First-principles data

[r²SCAN+rVV10] disordered RuO₂ adlayer on Ru(0001) with surface OH coverage of 3.8 per nm² (model of native RuOx on Ru), tetrakis(dimethylamido)hafnium adsorbed on a full inhibitor layer of (dimethylamino)trimethylsilane (bound by SiMe3(NMe2) + H* → SiC3H9* + C2H7N; 2.5 per nm²), less one molecule per cell,, 1.57 nm² cell (remark: one patch of a glass that a learned potential made): min. d(H···H) between adsorbate and inhibitor = 2.18 Å, height of the precursor Hf atom above the topmost heavy atom of the undisturbed layer = 1.5 Å, sum of the Bader net atomic charges over the adsorbed molecule = 0.36 e